Simulation summary

DFT-HSE06 gives a near-interface As vacancy at Al₂O₃ on cation-terminated In₀.₅Ga₀.₅As(001) (distance into In₀.₅Ga₀.₅As from interface 1 of 2.0 Å, interface 1 being the upper (001) face of In₀.₅Ga₀.₅As with cation termination, against Al₂O₃, neighbours 2 Ga + 2 In) (remark: one site in one model; this method missed its lab check) an isotropic In-115 hyperfine coupling of the atom with the most spin (charge state +2) of 2938.9 MHz.

optB88-vdW//rev-vdW-DF2 predicts that Al(N(CH3)2)3 adsorbed on Al-terminated RuAl(100) precovered with 6.2 CO per nm² (periodic surface cell of 1.61 square nanometres) (remark: the same calculation in rev-vdW-DF2 missed its lab check on clean surfaces; an adsorbed state may be short-lived; it binds differently on the clean surface) has a change in adsorption energy from the clean surface (positive if weaker) of 2.08 eV.

PW6B95-D3(BJ)//ωB97X-D3(BJ) gives the initial complex formed between Mo(CH₂CHCHCH₂)₂ and SiH₂Cl₂ in the gas phase before the oxidative-addition step that yields MoH(CH₂CHCHCH₂)₂(SiHCl₂) (2S+1 = 3) (remark: not checked against measurements) an enthalpy at 298 K relative to the separated reactants of -16.6 kJ/mol.

PBE0-D3(BJ) on r2SCAN+rVV10 geometries predicts that the reaction Al-O + HBr → Al-Br + H-O of one molecule with one Al-O bond in non-crystalline Al₂SiO₅ (at the bond site of the lowest-energy saddle point identified) (remark: barely checked against measurements; a learned potential made the glass; probably about 0.2 eV too low, to judge by coupled cluster on molecules; the search is unsure in glasses with a metal; the molecule may have easier ways to react) has an activation barrier (from the molecule's lowest state beside the bond) of 0.40 eV.